Task: estimate the r2SCAN on HSE06 geometries result for C on B's site next to a vacancy of N in h-BN (space group P63/mmc) (at the measured lattice, charge +1, spin 1/2, about C2v symmetry, nucleus: B with 2 N at 1.42 to 1.47 Å, 2.66 Å from the atom with the most spin, mean of 2 alike).
Answer: nuclear quadrupole coupling constant of ¹¹B 3.49 MHz and Voronoi spin population of the atom 0.133 electrons

Task: estimate the DFT-HSE06 result for the B–Al complex (B_Si–Al_Si) in 3C-silicon carbide (3C polytype, charge -1, spin 1/2, about Cs symmetry, nucleus: B with 4 C at 1.69 to 1.86 Å, part of the defect, 1.69 Å from the atom with the most spin).
Answer: nuclear quadrupole coupling constant of ¹¹B 1.04 MHz, electric field gradient asymmetry parameter 0.21, Voronoi spin population of the atom 0.007 electrons, site-projected net spin of s character (PAW sphere) -0.004 electrons and spin-up minus spin-down p occupation in the atom's PAW sphere 0.002 electrons

Task: estimate the r2SCAN on HSE06 geometries result for Al on Ga's site next to B on Ga's site in wurtzite GaN (space group P63mc) (charge +1, spin 1/2, about Cs symmetry, nucleus: B with 3 N at 1.53 Å, part of the defect, 2.77 Å from the atom with the most spin).
Answer: nuclear quadrupole coupling constant of ¹¹B 3.64 MHz and Voronoi spin population of the atom -0.003 electrons

Q: What does r2SCAN on HSE06 geometries give for the Mg–B complex (Mg_C–B_C) in C (carbon) (space group Fd-3m) (charge 0, spin 1/2, about Cs symmetry, nucleus: B with 3 C at 1.52 Å and 1 Mg at 1.88 Å, part of the defect, 3.24 Å from the atom with the most spin)?
A: The nuclear quadrupole coupling constant of ¹¹B is 4.90 MHz and the Voronoi spin population of the atom is -0.002 electrons.